Calculated properties

r2SCAN meta-GGA run on Pd5Ge [No. 12] finished: density of states N(E) averaged over approximately EF ± 0.4 eV = 0.652 states/eV per atom
rVV10 run on WHfS4 [No. 12] finished: density of states N(E) averaged over approximately EF ± 0.4 eV = 0.523 states/eV per atom, VRH shear modulus G = 29.17 GPa, Young's modulus (Voigt–Reuss–Hill average) = 71.97 GPa, highest zone-center phonon frequency of the computed cell = 350.3 1/cm, Poisson's ratio (Voigt–Reuss–Hill average) = 0.234
MS-B86bl run on V5Mo [No. 164], substitutional W on the vanadium site (site 1 of 3), 1 in 30 finished: density of states N(E) averaged over approximately EF ± 0.4 eV = 1.357 states/eV per atom
HSE06 hybrid DFT run on Ca2Ni3AgSb4 [No. 115], substitutional Au on the Ag site, 1 in 4 finished: density of states N(E) averaged over approximately EF ± 0.4 eV = 0.357 states/eV per atom
r2SCAN meta-GGA run on La6RhZn2 [P-62m], neutral O interstitial, 27-atom cell finished: density of states N(E) averaged over approximately EF ± 0.4 eV = 1.065 states/eV per atom
DFT (PBEsol) run on Mn4C [No. 221] (remark: doubtful) finished: density of states N(E) averaged over approximately EF ± 0.4 eV = 0.878 states/eV per atom, spin polarization P close to the Fermi level = 44.16 %, largest on-site spin moment = 3.113 μ_B
HSE06 hybrid DFT run on Y2PdGe2 [No. 127], neutral missing Y atom, 30-atom cell finished: density of states N(E) averaged over approximately EF ± 0.4 eV = 0.451 states/eV per atom
r2SCAN meta-GGA run on Y3Pt2Ni [No. 11], neutral missing Y atom (next to 2 Ni and 5 Pt), 24-atom cell finished: density of states N(E) averaged over approximately EF ± 0.4 eV = 0.595 states/eV per atom
HSE06 hybrid DFT run on HfPtTe4 [P-3m1], neutral Pt vacancy, 24-atom cell finished: density of states N(E) averaged over approximately EF ± 0.4 eV = 0.209 states/eV per atom
DFT-LDA run on SrMg8Zn4 [C2/m] (remark: doubtful) finished: density of states N(E) averaged over approximately EF ± 0.4 eV = 0.391 states/eV per atom
HISS run on HfTi2Ni2Si3 [No. 6], neutral Hf on the Ni site (3-fold site), 32-atom cell finished: density of states N(E) averaged over approximately EF ± 0.4 eV = 0.443 states/eV per atom
DFT (PBEsol) run on CrNi14Cu [P4/mmm] finished: density of states N(E) averaged over approximately EF ± 0.4 eV = 1.534 states/eV per atom, spin polarization P close to the Fermi level = -32.06 %, largest on-site spin moment = 0.842 μ_B
BLYP run on Pd3AuSn2Sb6 [No. 148] finished: density of states N(E) averaged over approximately EF ± 0.4 eV = 0.450 states/eV per atom
optB86b-vdW run on Sn7Ge4Si [No. 156], neutral missing Ge atom (site 3 of 4), 36-atom cell finished: density of states N(E) averaged over approximately EF ± 0.4 eV = 0.254 states/eV per atom
HSE06 hybrid DFT run on TiPt9Pd2 [No. 123] finished: density of states N(E) averaged over approximately EF ± 0.4 eV = 0.817 states/eV per atom
SOGGA run on Eu2Se3S [Imm2] finished: density of states N(E) averaged over approximately EF ± 0.4 eV = 1.651 states/eV per atom, spin polarization P close to the Fermi level = 87.52 %, largest on-site spin moment = 6.277 μ_B
TPSS run on HfFe2Al [No. 123], substitutional Zr on the Hf site, 25% Zr finished: density of states N(E) averaged over approximately EF ± 0.4 eV = 0.953 states/eV per atom, spin polarization P close to the Fermi level = -41.85 %, cell spin magnetic moment = 2.679 μ_B, largest on-site spin moment = 0.399 μ_B
BEEF-vdW run on In3Se4 [No. 166], substitutional Ti on the In site (3-fold site), 1 in 12 finished: density of states N(E) averaged over approximately EF ± 0.4 eV = 0.287 states/eV per atom
r2SCAN meta-GGA run on Au4In3Sn3Sb2 [No. 8], neutral missing Sb atom (site 2 of 2), 36-atom cell finished: density of states N(E) averaged over approximately EF ± 0.4 eV = 0.382 states/eV per atom
DFT (PBEsol) run on Hf4Ru7Si6 [No. 229], neutral missing Hf atom, 34-atom cell finished: density of states N(E) averaged over approximately EF ± 0.4 eV = 0.715 states/eV per atom
r2SCAN-L run on Sb4AsTe7 [No. 164], substitutional Cl on the Te site (site 4 of 4), 14.3% Cl finished: density of states N(E) averaged over approximately EF ± 0.4 eV = 0.374 states/eV per atom
r2SCAN+rVV10 run on Nb2GaC [No. 166] finished: density of states N(E) averaged over approximately EF ± 0.4 eV = 0.452 states/eV per atom
HSE06 hybrid DFT run on ScAl2 [P63/mmc], Y substituting for Sc, 1 in 12 finished: density of states N(E) averaged over approximately EF ± 0.4 eV = 0.462 states/eV per atom
r2SCAN+rVV10 run on Co3Pt2Pd2Ni [No. 115] finished: density of states N(E) averaged over approximately EF ± 0.4 eV = 0.869 states/eV per atom, spin polarization P close to the Fermi level = -67.52 %, largest on-site spin moment = 2.222 μ_B